Calculated properties

Nb2CoIrNi8 (P-4m2), -0.8% uniaxial strain along [100]; GGA-PBEsol; volume: 12 A^3/atom